Calculated properties

With DFT-LDA, we obtain for ordered Ti2Mo0.5W0.5P2 (P4/m, no. 83) an average volume per atom of 13.6 Å³ per atom.
Calculations on the (010) Pd3Rb2S4 surface (Fddd, no. 70) (5.4 Å film) with HSE06 hybrid DFT yield a theoretical band gap of 0.62 eV.
With r2SCAN-L, we obtain for the (001) surface of Ir2Ni (Pnma) (15.8 Å film) an electronic DOS in a window of about ±0.2 eV centered on the Fermi energy of 1.548 states/eV per atom.
Calculations on the (100) surface of Ca6GaAl (I4/mmm) (10.5 Å film) with DFT (PBEsol) yield a work function of 2.91 eV.
With PBEsol+DMFT, we obtain for the (001) CaCo4In6 surface (I-42m, no. 121) (9.5 Å film) a theoretical band gap of 0.00 eV.
With rVV10, we obtain for the (101) Ni2Y3Zn surface (P4/mmm, no. 123) (12.9 Å film) a work function of 3.75 eV.
With DFT (PBEsol), we obtain for Pd3PtSn8 (Pm-3m, no. 221) a bulk modulus B of 95 GPa.
With HSEsol, we obtain for Ge2Ni5S8Sb (I-4m2, no. 119) (far pair) (remark: doubtful: it includes the strain energy of another functional's geometry) an E_int of the pair (< 0 for attraction) of -0.202 eV.
Calculations on neutral Te(i) in Te3V2 (R-3c, no. 167) (30-atom cell) with DFT (PBEsol) yield an electronic DOS in a window of about ±0.4 eV centered on the Fermi energy of 0.737 states/eV per atom, a spin polarisation in the vicinity of the Fermi level of -0.46 %, a net spin magnetic moment per cell of 0.285 μ_B and a highest spin moment of any atom of 1.988 μ_B.
With DFT-LDA, we obtain for Mo3NbTi2 (C2, no. 5) an electronic DOS in a window of about ±0.4 eV centered on the Fermi energy of 0.955 states/eV per atom.
Calculations on Au9HfMnTa (I4/mmm, no. 139) with PBEsol+DMFT yield a maximum long-time d-shell magnetic moment in the paramagnetic phase of 3.862 μ_B and a largest instantaneous d-electron local moment of 3.917 μ_B.
With PET-OMat-S (machine-learned potential), we obtain for Cu8In (I4/mmm, no. 139) a lowest q = 0 optical phonon frequency ν_opt (minus sign if imaginary) of 103.8 1/cm.